Simulation summary

harmonic transition-state theory on RPBE//rev-vdW-DF2 predicts that the H-transfer step from adsorbed CH3CH(CH3)CH2CH(CH3)CH3 to the Ru(0001) surface, CH3CH(CH3)CH2CH(CH3)CH3* → CH3CH(CH3)CH2C(CH3)CH3* + H* (remark: the reactant is unbound in this method, so this means little) has a log10(kf/s⁻¹) at 200 °C of 0.2, a log10(kf/s⁻¹) at 300 °C of 2.3 and a log10(kf/s⁻¹) at 400 °C of 3.8. DFT (LDA) predicts that Hf0.5Zr0.5O2 (T phase, P42/nmc symmetry) (epitaxial constraint: polar phase (011), biaxial strain 0%, orientation of lowest energy for this phase, 1 SQS, Hf16Zr16O64) (remark: not checked against measurements) has a shortest pseudocubic lattice parameter of 5.007 Å, a median of the three pseudocubic lattice parameters of 5.007 Å and a largest pseudocubic lattice parameter of 5.198 Å. DFT-PBEsol gives SrCu2Si2 [I4/mmm] (remark: not checked against measurements) an aa component of the squared intraband plasma frequency, (ħω_p,aa)² of 29.1 eV² and a ħ²ω_p² (Drude, E ∥ c) of 42.5 eV². ωB97M-V/SMD//B3LYP-D4 gives the fifth transition state in the aqueous oxidation of the Ge-Sn bond of GeF3-SnH3 (a cluster model of GeSn) by H2O2 (3 further explicit waters, etchant at 1 mol/L, multistep oxidation; at this point: Ge-O forms and O-O breaks) an IAO atomic charge at the Ge centre of 1.08 e, a q_IAO(leaving Sn) of 1.08 e and a Wiberg bond index (WBI) for the incipient Ge–O bond of 0.35. ωB97M-V//r²SCAN+rVV10 predicts that the etch step (*Ge)2(*GeH)SiF + HF(g) + H2O(g) → (*Ge)2SiF2 + *GeH2 + H2O(g) (HF breaking the Si-Ge dimer bond, with H2O as the proton's relay; Ge in place of three of the site's Si neighbours) on H-terminated Si(100)-(2×1), one H per dimer atom (1.18 nm² surface cell) (remark: r2SCAN+rVV10 missed its lab check on barriers; a higher saddle may lie on the way; a lower path may exist; the saddle covers only a later part of the step; the saddle covers only part of the step) has a backward barrier from the adsorbed product state of 1.89 eV. a mean-field microkinetic model on rev-vdW-DF2 (worse than guessing on published processes) predicts that thermal ALD of PtSi on Si-terminated PtSi(011) (axes b < a < c) from Pt(CH3)2(cod), then SiH3CH3 (doses: 10 Pa for 2 s then 100 Pa for 10 s, with 5 s purges, cod: 1,5-cyclooctadiene) (remark: this model missed its lab check; growth from the precursor alone may be false; the model has no sink for the precursor's carbon, so any that stays limits growth; saturation is unsure, as dense layers rebuild the surface; no growth of PtSi, with solid C favoured; that may be false, as this functional puts deposition too far uphill) has a net Pt gain per ALD cycle at a substrate temperature of 200 °C of 0.00 atoms/nm², a net Si gain per ALD cycle at a substrate temperature of 200 °C of 0.00 atoms/nm², a net Pt gain per ALD cycle at a substrate temperature of 300 °C of 0.00 atoms/nm², a net Si gain per ALD cycle at a substrate temperature of 300 °C of 0.00 atoms/nm², a net Pt gain per ALD cycle at a substrate temperature of 400 °C of 0.00 atoms/nm² and a net Si gain per ALD cycle at a substrate temperature of 400 °C of 0.00 atoms/nm². LAK on r²SCAN geometries gives heavily doped SiGe (F-43m) with 0.926% substitution of Ge by Al ([Al] = 2.2×10²⁰ cm⁻³) (ordered alloy phase, periodic dopants in the neutral charge state, undoped r2SCAN lattice vectors, spin-orbit effects omitted) (remark: not checked against measurements) a hole Fermi energy measured down from the top of the valence band of 0.129 eV and an EC − EF of 1.216 eV. rev-vdW-DF2 gives AlB2 [P6/mmm] (remark: not checked against measurements) a ΔfG at T = 200 °C within the harmonic approximation of -0.054 eV per atom, a ΔfG at T = 300 °C within the harmonic approximation of -0.054 eV per atom and a ΔfG at T = 400 °C within the harmonic approximation of -0.054 eV per atom.